CuWTi(100) surface (P4/nmm), t$_{film}$ = 4.7 Å by PET-OMat-S (machine-learned potential) => surface energy per unit area 2.6 J/m^2
Zn$_{2}$Hg$_{2}$CdS$_{5}$(11$\bar{2}$0) surface (R3m), t$_{film}$ = 8.0 Å by r2SCAN+SOC (remark: doubtful: it includes the strain energy of another functional's geometry) => surface energy per unit area 0.3 J/m^2
GaInAs$_{2}$(100) surface (P$\bar{4}$m2), t$_{film}$ = 10.4 Å by hybrid DFT (HSE06) => surface energy per unit area 0.6 J/m^2
MgGeN2 (P21/c), (010) surface, 9.8 Å film by r2SCAN-L (remark: doubtful: it includes the strain energy of another functional's geometry) => surface energy per unit area 1.5 J/m^2
Pd$_{2}$ZrSi$_{2}$(010) surface (Cmc2$_{1}$), t$_{film}$ = 11.2 Å by DFT (r2SCAN) => surface energy per unit area 1.9 J/m^2
HgCu$_{2}$GeS$_{3}$Se(010) surface (Cm), t$_{film}$ = 7.8 Å by DFT (PBEsol) => surface energy per unit area 0.5 J/m^2
Al$_{4}$Mo(110) surface (I4/m), t$_{film}$ = 9.3 Å by DFT (r2SCAN) => surface energy per unit area 1.7 J/m^2
Ga$_{2}$Cu$_{2}$ZrY(11$\bar{2}$0) surface (P$\bar{6}$m2), t$_{film}$ = 8.5 Å by vdW-DF2 (remark: doubtful: it includes the strain energy of another functional's geometry) => surface energy per unit area 1.2 J/m^2
Zn$_{3}$Ni$_{4}$Mn$_{2}$(001) surface (C2/m), t$_{film}$ = 22.1 Å by DFT (PBEsol) => surface energy per unit area 1.8 J/m^2
Heusler YCu2In (Fm-3m), (110) surface, 4.6 Å film by PET-OMat-S (machine-learned potential) => surface energy per unit area 1.1 J/m^2
CuScSrTe$_{3}$(010) surface (P2$_{1}$/m), t$_{film}$ = 4.2 Å by PET-OMAD-S (machine-learned potential) => surface energy per unit area 0.4 J/m^2
PtCsF$_{6}$(11$\bar{2}$0) surface (R$\bar{3}$m), t$_{film}$ = 12.0 Å by PET-MAD-S 1.6 (machine-learned potential) => surface energy per unit area 0.1 J/m^2
CoYSi(100) surface (P4/nmm), t$_{film}$ = 5.9 Å by DFT-LDA (remark: doubtful: it includes the strain energy of another functional's geometry) => surface energy per unit area 1.9 J/m^2
Mn$_{2}$BaC$_{2}$(100) surface (I4/mmm), t$_{film}$ = 8.9 Å by DFT-LDA (remark: doubtful: it includes the strain energy of another functional's geometry) => surface energy per unit area 2.1 J/m^2
Ti$_{3}$CN$_{2}$(100) surface (P4/nmm), t$_{film}$ = 9.0 Å by hybrid DFT (HSE06) (remark: doubtful: it includes the strain energy of another functional's geometry) => surface energy per unit area 3.3 J/m^2
Zn$_{2}$Hg$_{2}$SeTe$_{3}$(11$\bar{2}$0) surface (P3m1), t$_{film}$ = 4.4 Å by r2SCAN+D3(BJ) (remark: doubtful: it includes the strain energy of another functional's geometry) => surface energy per unit area 0.3 J/m^2